Calculations on Al2CoFe (Fm-3m, cubic) (pressure: 15 GPa) with LDA (remark: without LO-TO splitting) yield an ω_max(Γ) of 417 cm-1.
Calculations on Ag5Pd (Cmmm, orthorhombic) (+0.8% (100) biaxial strain) with PBEsol (remark: without LO-TO splitting) yield an ω_max(Γ) of 184 cm-1.
With PBEsol, we obtain for NbWGeC3 (P3m1) (remark: without LO-TO splitting) an ω_max(Γ) of 670 cm-1.
With PET-OMat-S (machine-learned potential), we obtain for ZrSc2N2 (Immm, orthorhombic) (remark: without LO-TO splitting) an ω_max(Γ) of 497 cm-1.
With PBEsol, we obtain for InAl2As3 (I-4m2) (remark: without LO-TO splitting) an ω_max(Γ) of 368 cm-1.
With HSE06, we obtain for V4Mo2N3 (C2) (remark: without LO-TO splitting) an ω_max(Γ) of 695 cm-1.
With HSE06, we obtain for Au2BaO2 (I41/amd, tetragonal) (remark: without LO-TO splitting) an ω_max(Γ) of 545 cm-1.
With PBEsol, we obtain for Sc3AlN4 (I4/mmm) (remark: without LO-TO splitting) an ω_max(Γ) of 596 cm-1.